Computed values

compound  symmetry  system  theory  remark  true compressive stress at 16% compression [GPa]
NbLiO₃  R3c, No. 161  LiNbO₃ prototype, [0001] compression, all other stresses zero  PBEsol  past the first instability in r2SCAN  32.1